Simulation summary

crystal, space group, case, functional, remark, result, measured
KGaGe, P63/mmc, on the lattice of KGaSi, r2SCAN, -, calculated minimum direct energy gap 0.802 eV, -
CdGaSbSe, No. 160, in the CdGaSbS lattice, HSE06, -, calculated minimum direct energy gap 1.320 eV, -
LaBiScAlO6, No. 146, -, WC, -, calculated minimum direct energy gap 2.785 eV, -
TlMgGaI2Br4, No. 5, -, DD-r2SCANH, -, calculated minimum direct energy gap 3.777 eV, -
Cu2InAlTe4, No. 82, -, PBEsol, -, calculated minimum direct energy gap 0.535 eV, -
Ca2SnSe2S, No. 44, -, LDA, -, calculated minimum direct energy gap 1.347 eV, -
calcium disulphide (CaS2), No. 140, -, HSE12, -, calculated minimum direct energy gap 3.409 eV, -
Al3NP2, No. 156, at 5 GPa, LDA, doubtful: the gap is so narrow that the bands may be crossed or inverted, calculated minimum direct energy gap 0.101 eV, -
cadmium(II) selenide (CdSe), No. 136, under +1.2% shear between [110] and [001], HSE06, -, calculated minimum direct energy gap 1.632 eV; strain energy 0.172 meV atom⁻¹; σ_shear 0.150 GPa, "unstrained CdSe (hexagonal, P63mc): band gap = 1.74 eV"
K2TlAsBr6, No. 146, in the K2TlAsCl6 lattice, DSH, -, calculated minimum direct energy gap 2.056 eV, -
Sr2AuP, R3m, -, PBE0, -, calculated minimum direct energy gap 1.663 eV, -
monoclinic indium orthoniobate, -, -, HSE06, -, calculated minimum direct energy gap 5.025 eV, -